First-principles data

According to DFT (PBEsol), the potassium thallium iodide KTl3I4 in Cmmm, orthorhombic has a shear modulus (Hill average) of 6.73 GPa, a Young's modulus (Hill average) of 17.77 GPa, a Poisson's ratio (Hill average) of 0.320, a longitudinal speed of sound in a polycrystal of 2.090 km/s and a transverse speed of sound in a polycrystal of 1.076 km/s.
According to MACE-MPA-0 (machine-learned potential), the Pd-Co compound Pd3Co5 in Pmm2, orthorhombic has a shear modulus (Hill average) of 73.26 GPa, a Young's modulus (Hill average) of 192.8 GPa, a Poisson's ratio (Hill average) of 0.316, a longitudinal speed of sound in a polycrystal of 5.227 km/s, a transverse speed of sound in a polycrystal of 2.711 km/s and an elastic Debye temperature of 386.4 K.
At the PET-OMat-S (machine-learned potential) level, the Ru-Ni-Pt compound Ru4Ni5Pt in Amm2, orthorhombic shows a shear modulus (Hill average) of 107.4 GPa, a Young's modulus (Hill average) of 279.7 GPa, a Poisson's ratio (Hill average) of 0.302, a longitudinal speed of sound in a polycrystal of 5.657 km/s, a transverse speed of sound in a polycrystal of 3.013 km/s and an elastic Debye temperature of 431.5 K.
According to HSE06 hybrid DFT, the V-Pd-In compound VPd6In in P4/mmm, tetragonal (remark: doubtful) has a shear modulus (Hill average) of 51.45 GPa, a Young's modulus (Hill average) of 139.0 GPa, an elastic constant C11 of 189.2 GPa, an elastic constant C12 of 127.8 GPa, an elastic constant C13 of 143.3 GPa and an elastic constant C33 of 197.9 GPa.
At the PET-OMat-S (machine-learned potential) level, Cd3MgSSe3 in P3m1, trigonal shows a shear modulus (Hill average) of 16.06 GPa, a Young's modulus (Hill average) of 43.19 GPa, an elastic constant C11 of 68.50 GPa, an elastic constant C12 of 38.00 GPa, an elastic constant C13 of 31.56 GPa and an elastic constant C33 of 76.35 GPa.
At the SevenNet-0 (machine-learned potential) level, Heusler Rh2MnSi shows a shear modulus (Hill average) of 31.32 GPa, a Young's modulus (Hill average) of 89.78 GPa, an elastic constant C11 of 248.6 GPa, an elastic constant C12 of 212.7 GPa, an elastic constant C44 of 45.48 GPa and a Poisson's ratio (Hill average) of 0.433.
According to PET-OMAD-S (machine-learned potential), Cs2SO3 in P-3m1, trigonal has a shear modulus (Hill average) of 7.21 GPa, a Young's modulus (Hill average) of 19.25 GPa, a Poisson's ratio (Hill average) of 0.335, a longitudinal speed of sound in a polycrystal of 2.641 km/s, a transverse speed of sound in a polycrystal of 1.315 km/s and an elastic Debye temperature of 154.6 K.
According to DFT (PBEsol), CdHg3STe3 in Amm2 has a shear modulus (Hill average) of 13.42 GPa, a Young's modulus (Hill average) of 36.58 GPa, a Poisson's ratio (Hill average) of 0.363, a longitudinal speed of sound in a polycrystal of 2.923 km/s, a transverse speed of sound in a polycrystal of 1.357 km/s and an elastic Debye temperature of 143.1 K.
At the DFT (PBEsol) level, sodium hexafluorotitanate (Na2TiF6) in P-31m, trigonal (using the Na2ZrF6 cell parameters) shows a shear modulus (Hill average) of 18.56 GPa, a Young's modulus (Hill average) of 45.65 GPa, an elastic constant C11 of 48.99 GPa, an elastic constant C12 of 14.48 GPa and an elastic constant C13 of 17.10 GPa.
According to PET-OMAD-S (machine-learned potential), the zirconium aluminum sulfide Zr3AlS in Cmcm, orthorhombic (remark: doubtful: it relaxed to a cell whose proportions differ from the given one's by over 8%) has a shear modulus (Hill average) of 48.13 GPa, a Young's modulus (Hill average) of 125.9 GPa, a Poisson's ratio (Hill average) of 0.308, a longitudinal speed of sound in a polycrystal of 5.550 km/s, a transverse speed of sound in a polycrystal of 2.921 km/s and an elastic Debye temperature of 360.7 K.
According to PET-OMat-S (machine-learned potential), the Co-Pt-Cu compound Co2Pt2Cu3 in I4mm, tetragonal has a shear modulus (Hill average) of 72.27 GPa, a Young's modulus (Hill average) of 189.7 GPa, an elastic constant C11 of 293.0 GPa, an elastic constant C12 of 89.37 GPa, an elastic constant C13 of 143.8 GPa and an elastic constant C33 of 191.4 GPa.
According to SevenNet-0 (machine-learned potential), CsSbF4 in C2 has a shear modulus (Hill average) of 6.04 GPa, a Young's modulus (Hill average) of 15.83 GPa, a Poisson's ratio (Hill average) of 0.311, a longitudinal speed of sound in a polycrystal of 2.362 km/s, a transverse speed of sound in a polycrystal of 1.237 km/s and an elastic Debye temperature of 144.5 K.
At the r2SCAN meta-GGA level, the lithium tin hydride LiSnH in P21/m, monoclinic shows a shear modulus (Hill average) of 17.37 GPa, a Young's modulus (Hill average) of 41.82 GPa, a Poisson's ratio (Hill average) of 0.204, a longitudinal speed of sound in a polycrystal of 3.395 km/s, a transverse speed of sound in a polycrystal of 2.071 km/s and an elastic Debye temperature of 263.2 K.
At the PET-MAD-S 1.6 (machine-learned potential) level, Ga3In3PSb5 in Pm, monoclinic shows a shear modulus (Hill average) of 25.46 GPa, a Young's modulus (Hill average) of 64.88 GPa, a Poisson's ratio (Hill average) of 0.274, a Vickers hardness (empirical estimate) of 3.844 GPa, a longitudinal speed of sound in a polycrystal of 3.875 km/s and a transverse speed of sound in a polycrystal of 2.161 km/s.
According to PET-OMat-S (machine-learned potential), the Sc-Ag-Ni-Zn compound Sc4AgNi2Zn in R-3m, rhombohedral has a shear modulus (Hill average) of 28.33 GPa, a Young's modulus (Hill average) of 76.80 GPa, an elastic constant C11 of 131.2 GPa, an elastic constant C12 of 69.63 GPa, an elastic constant C13 of 66.03 GPa and an elastic constant C33 of 130.6 GPa.
At the MACE-MPA-0 (machine-learned potential) level, calcium borophosphate (CaBPO5) in P3221, trigonal shows a shear modulus (Hill average) of 54.55 GPa, a Young's modulus (Hill average) of 138.4 GPa, an elastic constant C11 of 181.9 GPa, an elastic constant C12 of 70.28 GPa, an elastic constant C13 of 49.20 GPa and an elastic constant C33 of 194.8 GPa.
According to PET-OMat-S (machine-learned potential), Ca2Zn4AlGa3 in C222 (on the lattice of Ca2Zn4AlSn3) has a shear modulus (Hill average) of 11.49 GPa, a Young's modulus (Hill average) of 29.63 GPa, a Poisson's ratio (Hill average) of 0.289, a longitudinal speed of sound in a polycrystal of 3.033 km/s, a transverse speed of sound in a polycrystal of 1.652 km/s and an elastic Debye temperature of 193.5 K.
At the DFT (PBEsol) level, TiGeO4 in I-4, tetragonal shows a shear modulus (Hill average) of 9.43 GPa, a Young's modulus (Hill average) of 21.57 GPa, an elastic constant C11 of 34.91 GPa, an elastic constant C12 of -16.00 GPa and an elastic constant C13 of 5.48 GPa.
At the MACE-MPA-0 (machine-learned potential) level, FePt4Pd3 in I4/mmm shows a shear modulus (Hill average) of 74.94 GPa, a Young's modulus (Hill average) of 201.4 GPa, an elastic constant C11 of 277.3 GPa, an elastic constant C12 of 192.0 GPa, an elastic constant C13 of 179.0 GPa and an elastic constant C33 of 284.5 GPa.
At the r2SCAN meta-GGA level, CuPtPS2 in Cmc21, orthorhombic shows a shear modulus (Hill average) of 55.29 GPa, a Young's modulus (Hill average) of 145.2 GPa, a Poisson's ratio (Hill average) of 0.313, a longitudinal speed of sound in a polycrystal of 5.356 km/s, a transverse speed of sound in a polycrystal of 2.793 km/s and an elastic Debye temperature of 364.9 K.
At the PET-MAD-S 1.6 (machine-learned potential) level, Mg2Ge2P3As in C2, monoclinic shows a shear modulus (Hill average) of 30.96 GPa, a Young's modulus (Hill average) of 79.89 GPa, a Poisson's ratio (Hill average) of 0.290, a longitudinal speed of sound in a polycrystal of 5.639 km/s, a transverse speed of sound in a polycrystal of 3.066 km/s and an elastic Debye temperature of 359.2 K.
At the EAM (force field) level, TaMo15 in Pm-3m shows a shear modulus (Hill average) of 120.0 GPa, a Young's modulus (Hill average) of 311.7 GPa, an elastic constant C11 of 436.7 GPa, an elastic constant C12 of 170.2 GPa, an elastic constant C44 of 111.8 GPa and a Poisson's ratio (Hill average) of 0.299.
According to PET-OMat-S (machine-learned potential), the scandium niobium antimonide Sc2NbSb in P4/mmm, tetragonal has a shear modulus (Hill average) of 37.26 GPa, a Young's modulus (Hill average) of 97.06 GPa, an elastic constant C11 of 109.7 GPa, an elastic constant C12 of 83.74 GPa, an elastic constant C13 of 49.68 GPa and an elastic constant C33 of 150.8 GPa.
At the EAM (force field) level, Ti2Al3 in I4/mmm (remark: doubtful: it relaxed to a cell whose proportions differ from the given one's by over 8%) shows a shear modulus (Hill average) of 20.96 GPa, a Young's modulus (Hill average) of 55.83 GPa, an elastic constant C11 of 116.8 GPa, an elastic constant C12 of 35.23 GPa, an elastic constant C13 of 43.36 GPa and an elastic constant C33 of 54.08 GPa.
According to PET-OMat-S (machine-learned potential), NbHf3C2N2 in R-3m, rhombohedral has a shear modulus (Hill average) of 152.9 GPa, a Young's modulus (Hill average) of 382.5 GPa, an elastic constant C11 of 449.5 GPa, an elastic constant C12 of 140.2 GPa, an elastic constant C13 of 174.2 GPa and an elastic constant C33 of 424.9 GPa.
According to rVV10, oxygen (O) in Cmme, orthorhombic has a shear modulus (Hill average) of 5.75 GPa, a Young's modulus (Hill average) of 15.41 GPa, an energy relative to the C2/m structure of -86.72 meV/atom and a Poisson's ratio (Hill average) of 0.339.
According to DFT (PBEsol), ordered GaAs0.75Sb0.25 in P-4m2, tetragonal has a shear modulus (Hill average) of 36.87 GPa, a Young's modulus (Hill average) of 92.76 GPa, an elastic constant C11 of 119.0 GPa, an elastic constant C12 of 27.43 GPa, an elastic constant C13 of 46.33 GPa and an elastic constant C33 of 97.01 GPa.
At the SevenNet-0 (machine-learned potential) level, the Co-Fe compound CoFe7 in Fm-3m, cubic (remark: doubtful: the cell is unstable against strain in DFT) shows a shear modulus (Hill average) of 32.89 GPa, a Young's modulus (Hill average) of 91.39 GPa, an elastic constant C11 of 139.1 GPa, an elastic constant C12 of 136.8 GPa, an elastic constant C44 of 104.1 GPa and a Poisson's ratio (Hill average) of 0.389.
According to MACE-MPA-0 (machine-learned potential), Ag6SbPTe6 in R3m, rhombohedral has a shear modulus (Hill average) of 6.27 GPa, a Young's modulus (Hill average) of 17.49 GPa, a Poisson's ratio (Hill average) of 0.394, a longitudinal speed of sound in a polycrystal of 2.376 km/s, a transverse speed of sound in a polycrystal of 0.995 km/s and an elastic Debye temperature of 108.7 K.
According to SevenNet-l3i5 (machine-learned potential), Ba3OS2 in P-3m1, trigonal (P3m1 atomic arrangement with 17% mixed pairs) has a shear modulus (Hill average) of 21.40 GPa, a Young's modulus (Hill average) of 55.52 GPa, an elastic constant C11 of 67.61 GPa, an elastic constant C12 of 35.04 GPa, an elastic constant C13 of 32.69 GPa and an elastic constant C33 of 74.63 GPa.
At the DFT (PBEsol) level, SbGaF6 in R-3, rhombohedral shows a shear modulus (Hill average) of 20.50 GPa, a Young's modulus (Hill average) of 43.15 GPa, an elastic constant C11 of 37.98 GPa, an elastic constant C12 of -12.17 GPa, an elastic constant C13 of 16.37 GPa and an elastic constant C33 of 58.67 GPa.
According to PET-OMat-S (machine-learned potential), the Sc-Rh-Cu-Pb compound Sc4RhCu2Pb in R-3m, rhombohedral has a shear modulus (Hill average) of 33.37 GPa, a Young's modulus (Hill average) of 88.32 GPa, an elastic constant C11 of 136.0 GPa, an elastic constant C12 of 68.51 GPa, an elastic constant C13 of 55.84 GPa and an elastic constant C33 of 121.4 GPa.